Formula  Space group  System  Method  Remark  Result
orthorhombic Ca8O7(O2)  Immm, no. 71  -  r2SCAN+rVV10  -  formation energy -3.02 eV/atom
monoclinic Li2V4O11  C2/m, no. 12  (001) surface plane  r2SCAN+U+rVV10  perhaps lowered by a distortion  surface energy 0.48 J/m2